Within HSE06 (partly with r2SCAN force constants) + T-matrix and Boltzmann transport, an Au-for-C substitution (AuC) in 3C-silicon carbide [F$\bar{4}$3m] (charge +1, no free-carrier scattering) (remark: the same calculation in r2SCAN missed its lab check on dopants that give free carriers; the defect's scattering is probably a little low; rough, as its electronic state depends on the k-points; the force constants are rough) is found to have a lattice thermal conductivity at 300 K (1e17 defects/cm³) of 537 W/(m K), a lattice thermal conductivity at 300 K (1e18 defects/cm³) of 510 W/(m K), a lattice thermal conductivity at 300 K (1e19 defects/cm³) of 377 W/(m K) and a lattice thermal conductivity at 300 K (1e20 defects/cm³) of 144 W/(m K).

Au on In's site in ZnInGaO4 [R3m] (ordered model, neutral, averaged over directions) was studied in HSE06 (partly with r2SCAN force constants) + T-matrix and Boltzmann transport (remark: the same calculation in r2SCAN missed its lab check; the real, disordered material conducts heat much less well), where its lattice thermal conductivity at 300 K (1e17 defects/cm³) equals 24.6 W/(m K), its lattice thermal conductivity at 300 K (1e18 defects/cm³) equals 24.6 W/(m K), its lattice thermal conductivity at 300 K (1e19 defects/cm³) equals 24.1 W/(m K), its lattice thermal conductivity at 300 K (1e20 defects/cm³) equals 21.1 W/(m K) and its lattice thermal conductivity at 300 K (1e21 defects/cm³) equals 12.6 W/(m K).

An interstitial Co atom (Co$_{i}$) in diamond-cubic germanium [Fd$\bar{3}$m] (charge +1, 2 unpaired electrons, no free-carrier scattering) was studied in PBEsol (partly with r2SCAN force constants) + T-matrix and Boltzmann transport (remark: the same calculation in r2SCAN missed its lab check on dopants that give free carriers; leaves out scattering by the defect's spin or reorientation; the host's gap nearly or wholly closes in this functional; sensitive to a small gap between the defect's levels), where its lattice thermal conductivity at 300 K (1e17 defects/cm³) equals 49.9 W/(m K), its lattice thermal conductivity at 300 K (1e18 defects/cm³) equals 49.4 W/(m K), its lattice thermal conductivity at 300 K (1e19 defects/cm³) equals 45.8 W/(m K), its lattice thermal conductivity at 300 K (1e20 defects/cm³) equals 33.6 W/(m K) and its lattice thermal conductivity at 300 K (1e21 defects/cm³) equals 17.2 W/(m K).

A H-for-P substitution (HP) in zinc blende boron phosphide [F$\bar{4}$3m] (charge -1, 1 unpaired electron, H relaxed off the site, no free-carrier scattering) was studied in HSE06 (partly with r2SCAN force constants) + T-matrix and Boltzmann transport (remark: the same calculation in r2SCAN missed its lab check on dopants that give free carriers; leaves out scattering by the defect's spin or reorientation; rough, as it's largely extrapolated to long waves; from a small supercell, whose images affect the defect strongly), where its lattice thermal conductivity at 300 K (1e21 defects/cm³) equals 53.0 W/(m K).

Within PBEsol (partly with r2SCAN force constants) + T-matrix and Boltzmann transport, Ba on In's site in bixbyite In2O3 [Ia-3] (S6-symmetric In site, charge -1, no free-carrier scattering) (remark: the same calculation in r2SCAN missed its lab check on dopants that give free carriers; the defect's scattering is probably a little low; rough, as an atom is too loosely held to be harmonic) is found to have a lattice thermal conductivity at 300 K (1e17 defects/cm³) of 12.8 W/(m K), a lattice thermal conductivity at 300 K (1e18 defects/cm³) of 12.6 W/(m K), a lattice thermal conductivity at 300 K (1e19 defects/cm³) of 11.7 W/(m K), a lattice thermal conductivity at 300 K (1e20 defects/cm³) of 9.12 W/(m K) and a lattice thermal conductivity at 300 K (1e21 defects/cm³) of 4.93 W/(m K).

Within HSE06 (partly with r2SCAN force constants) + T-matrix and Boltzmann transport, interstitial N in beta-Ga2O3 [C2/m] (neutral, 1 unpaired electron, averaged over directions) (remark: the same calculation in r2SCAN missed its lab check; leaves out scattering by the defect's spin or reorientation) is found to have a lattice thermal conductivity at 300 K (1e17 defects/cm³) of 16.2 W/(m K), a lattice thermal conductivity at 300 K (1e18 defects/cm³) of 16.2 W/(m K), a lattice thermal conductivity at 300 K (1e19 defects/cm³) of 16.0 W/(m K), a lattice thermal conductivity at 300 K (1e20 defects/cm³) of 14.6 W/(m K) and a lattice thermal conductivity at 300 K (1e21 defects/cm³) of 9.55 W/(m K).

A Mn-for-Zn substitution (MnZn) in wurtzite zinc oxide (charge +1, 4 unpaired electrons, no free-carrier scattering, 1e20 defects/cm³, averaged over directions) was studied in HSE06 (partly with r2SCAN force constants) + T-matrix and Boltzmann transport (remark: the same calculation in r2SCAN missed its lab check on dopants that give free carriers; the defect's scattering is probably a little low; leaves out scattering by the defect's spin or reorientation; from a small supercell, whose images affect the defect strongly), where its lattice thermal conductivity at 300 K (free paths limited by boundaries to 20 nm) equals 9.66 W/(m K), its lattice thermal conductivity at 300 K (free paths limited by boundaries to 100 nm) equals 17.7 W/(m K) and its lattice thermal conductivity at 300 K (free paths limited by boundaries to 1000 nm) equals 27.9 W/(m K).

Within HSE06 (partly with r2SCAN force constants) + T-matrix and Boltzmann transport, a substitutional K atom (KSi) in diamond cubic silicon (neutral, 1 unpaired electron, K relaxed off the site) (remark: the same calculation in r2SCAN missed its lab check; leaves out scattering by the defect's spin or reorientation; rough, as it's largely extrapolated to long waves; from a small supercell, whose images affect the defect strongly; rough, as an atom is too loosely held to be harmonic) is found to have a lattice thermal conductivity at 300 K (1e21 defects/cm³) of 18.2 W/(m K).

Within HSE06 (partly with r2SCAN force constants) + T-matrix and Boltzmann transport, a Pt-for-Ga substitution (PtGa) in wurtzite gallium nitride (charge -1, 2 unpaired electrons, no free-carrier scattering, 1e20 defects/cm³, averaged over directions) (remark: the same calculation in r2SCAN missed its lab check on dopants that give free carriers; leaves out scattering by the defect's spin or reorientation) is found to have a lattice thermal conductivity at 300 K (with only the defect's mass change) of 111 W/(m K).

An interstitial Au atom (Au$_{i}$) in zinc blende indium phosphide [F$\bar{4}$3m] (charge +1, no free-carrier scattering, 1e20 defects/cm³) was studied in r2SCAN + T-matrix and Boltzmann transport (remark: this method missed its lab check on dopants that give free carriers; the defect's scattering is probably a little low), where its lattice thermal conductivity at 300 K (free paths limited by boundaries to 20 nm) equals 3.15 W/(m K), its lattice thermal conductivity at 300 K (free paths limited by boundaries to 100 nm) equals 5.72 W/(m K) and its lattice thermal conductivity at 300 K (free paths limited by boundaries to 1000 nm) equals 8.97 W/(m K).

Within HSE06 (partly with r2SCAN force constants) + T-matrix and Boltzmann transport, a P-for-Si substitution (PSi) in beta-silicon nitride (charge -3, P relaxed off the site, like an interstitial beside a vacancy, no free-carrier scattering, 1e20 defects/cm³, averaged over directions) (remark: the same calculation in r2SCAN missed its lab check on dopants that give free carriers; the defect's scattering is probably a little low; may not be converged in the phonon mesh; this method makes the pure crystal's conductivity far too high) is found to have a lattice thermal conductivity at 300 K (free paths limited by boundaries to 20 nm) of 15.3 W/(m K), a lattice thermal conductivity at 300 K (free paths limited by boundaries to 100 nm) of 27.3 W/(m K) and a lattice thermal conductivity at 300 K (free paths limited by boundaries to 1000 nm) of 49.7 W/(m K).

A C-for-Al substitution (CAl) in α-alumina [R$\bar{3}$c] (charge -1, no free-carrier scattering, 1e20 defects/cm³, averaged over directions) was studied in HSE06 (partly with r2SCAN force constants) + T-matrix and Boltzmann transport (remark: the same calculation in r2SCAN missed its lab check on dopants that give free carriers), where its lattice thermal conductivity at 300 K (with only the defect's mass change) equals 36.5 W/(m K).

Within HSE06 (partly with r2SCAN force constants) + T-matrix and Boltzmann transport, an interstitial As atom (As$_{i}$) in wurtzite aluminum nitride (neutral, 1 unpaired electron, averaged over directions) (remark: the same calculation in r2SCAN missed its lab check; leaves out scattering by the defect's spin or reorientation) is found to have a lattice thermal conductivity at 300 K (1e17 defects/cm³) of 337 W/(m K), a lattice thermal conductivity at 300 K (1e18 defects/cm³) of 318 W/(m K), a lattice thermal conductivity at 300 K (1e19 defects/cm³) of 236 W/(m K) and a lattice thermal conductivity at 300 K (1e20 defects/cm³) of 100 W/(m K).

Within r2SCAN + T-matrix and Boltzmann transport, an interstitial Mg atom (Mg$_{i}$) in tetragonal rutile tin dioxide (charge +2, no free-carrier scattering, 1e20 defects/cm³, averaged over directions) (remark: this method missed its lab check on dopants that give free carriers; the defect's scattering is probably a little low) is found to have a lattice thermal conductivity at 300 K (with only the defect's force-constant change, as if it had no mass) of 32.4 W/(m K).

Within PBEsol (partly with r2SCAN force constants) + T-matrix and Boltzmann transport, an Au-for-Hf substitution (AuHf) in monoclinic hafnium oxide [P2$_1$/c] (charge -3, Au relaxed off the site, like an interstitial beside a vacancy, no free-carrier scattering, 1e20 defects/cm³, averaged over directions) (remark: the same calculation in r2SCAN missed its lab check on dopants that give free carriers; the host's anharmonic force constants fit less well than usual) is found to have a lattice thermal conductivity at 300 K (with only the defect's mass change) of 13.1 W/(m K).

As on N's site in wurtzite InN [P63mc] (neutral, 1e20 defects/cm³, averaged over directions) was studied in r2SCAN + T-matrix and Boltzmann transport (remark: this method missed its lab check), where its lattice thermal conductivity at 300 K (with only the defect's mass change) equals 95.2 W/(m K) and its lattice thermal conductivity at 300 K (with only the defect's force-constant change) equals 64.3 W/(m K).

Within r2SCAN + T-matrix and Boltzmann transport, a Cr-for-Ge substitution (CrGe) in zinc blende GeSi [F$\bar{4}$3m] (ordered model, charge -1, 3 unpaired electrons, no free-carrier scattering) (remark: this method missed its lab check on dopants that give free carriers; leaves out scattering by the defect's spin or reorientation; rough, as its electronic state depends on the k-points; the real, disordered material conducts heat much less well) is found to have a lattice thermal conductivity at 300 K (1e17 defects/cm³) of 124 W/(m K), a lattice thermal conductivity at 300 K (1e18 defects/cm³) of 109 W/(m K), a lattice thermal conductivity at 300 K (1e19 defects/cm³) of 70.2 W/(m K), a lattice thermal conductivity at 300 K (1e20 defects/cm³) of 25.5 W/(m K) and a lattice thermal conductivity at 300 K (1e21 defects/cm³) of 6.44 W/(m K).

An interstitial Co atom (Co$_{i}$) in zinc blende gallium arsenide [F$\bar{4}$3m] (charge +1, 2 unpaired electrons, no free-carrier scattering, 1e20 defects/cm³) was studied in PBEsol (partly with r2SCAN force constants) + T-matrix and Boltzmann transport (remark: the same calculation in r2SCAN missed its lab check on dopants that give free carriers; the defect's scattering is probably a little low; leaves out scattering by the defect's spin or reorientation), where its lattice thermal conductivity at 300 K (with only the defect's force-constant change, as if it had no mass) equals 26.9 W/(m K).

Interstitial Cu in C [Fd-3m] (charge -2, 1 unpaired electron, no free-carrier scattering, 1e20 defects/cm³) was studied in r2SCAN + T-matrix and Boltzmann transport (remark: this method missed its lab check on dopants that give free carriers; leaves out scattering by the defect's spin or reorientation), where its lattice thermal conductivity at 300 K (with only the defect's force-constant change, as if it had no mass) equals 521 W/(m K).

Within r2SCAN + T-matrix and Boltzmann transport, a Ta-for-Al substitution (TaAl) in zinc blende aluminum antimonide (neutral, 2 unpaired electrons, 1e20 defects/cm³) (remark: this method missed its lab check; leaves out scattering by the defect's spin or reorientation) is found to have a lattice thermal conductivity at 300 K (with only the defect's mass change) of 26.5 W/(m K) and a lattice thermal conductivity at 300 K (with only the defect's force-constant change) of 37.3 W/(m K).

Br on the As site in indium arsenide (charge +2, no free-carrier scattering) was studied in PBEsol (partly with r2SCAN force constants) + T-matrix and Boltzmann transport (remark: the same calculation in r2SCAN missed its lab check on dopants that give free carriers; the defect's scattering is probably a little low; the host's gap nearly or wholly closes in this functional), where its lattice thermal conductivity at 300 K (1e17 defects/cm³) equals 20.8 W/(m K), its lattice thermal conductivity at 300 K (1e18 defects/cm³) equals 20.5 W/(m K), its lattice thermal conductivity at 300 K (1e19 defects/cm³) equals 18.6 W/(m K), its lattice thermal conductivity at 300 K (1e20 defects/cm³) equals 11.9 W/(m K) and its lattice thermal conductivity at 300 K (1e21 defects/cm³) equals 5.13 W/(m K).

Within r2SCAN + T-matrix and Boltzmann transport, Sn on Se's site in zinc-blende ZnSe [F-43m] (neutral, 2 unpaired electrons, 1e20 defects/cm³) (remark: this method missed its lab check; leaves out scattering by the defect's spin or reorientation; rough, as its electronic state depends on the k-points; rough, as a distortion around the defect is nearly unstable) is found to have a lattice thermal conductivity at 300 K (with only the defect's mass change) of 17.4 W/(m K) and a lattice thermal conductivity at 300 K (with only the defect's force-constant change) of 8.39 W/(m K).

An As-for-Te substitution (AsTe) in cubic zinc telluride (charge -1, no free-carrier scattering, 1e20 defects/cm³) was studied in HSE06 (partly with r2SCAN force constants) + T-matrix and Boltzmann transport (remark: the same calculation in r2SCAN missed its lab check on dopants that give free carriers; the defect's scattering is probably a little low), where its lattice thermal conductivity at 300 K (with only the defect's force-constant change) equals 16.9 W/(m K).

A Ru-for-Al substitution (RuAl) in zinc blende aluminum phosphide [F$\bar{4}$3m] (charge +1, no free-carrier scattering, 1e20 defects/cm³) was studied in r2SCAN + T-matrix and Boltzmann transport (remark: this method missed its lab check on dopants that give free carriers; the defect's scattering is probably a little low), where its lattice thermal conductivity at 300 K (with only the defect's force-constant change) equals 88.6 W/(m K).